Simulation summary

As measured, ZnTiO3 (R-3) has a density of 5.12 g/cm³ (298 K) and a = 5.08, c = 13.933 Å (ilmenite). Calculations on ilmenite-type ZnTiO3 in R-3 with DFT (PBEsol) yield a theoretical density of 5.218 g cm⁻³, an avg. NN distance rNN of 1.902 Å, a lattice parameter a of 5.068 Å, a c lattice constant of 13.84 Å and a shortest interatomic distance involving Zn of 2.018 Å. With DFT (PBE), we obtain for hexagonal Au4InGe in P-6m2 a theoretical density of 14.01 g cm⁻³, an avg. NN distance rNN of 2.809 Å, a lattice parameter a of 4.818 Å, a c lattice constant of 5.749 Å and an average distance from the Au site to its first coordination shell of 2.979 Å. Calculations on orthorhombic PtAgCuNi in Pmmm with DFT (PBE) yield a theoretical density of 12.62 g cm⁻³, an avg. NN distance rNN of 2.630 Å, a lattice parameter a of 2.799 Å, a lattice parameter b of 4.453 Å, a c lattice constant of 4.487 Å and an average nearest-neighbor distance at the 12-coordinate Ni site of 2.751 Å. Calculations on triclinic TaNbSe5 in P1 with DFT (r2SCAN) yield a theoretical density of 5.899 g cm⁻³, an avg. NN distance rNN of 2.518 Å, a lattice parameter a of 8.991 Å, a lattice parameter b of 9.003 Å, a c lattice constant of 9.258 Å and an average distance from the Se site to its first coordination shell of 2.617 Å.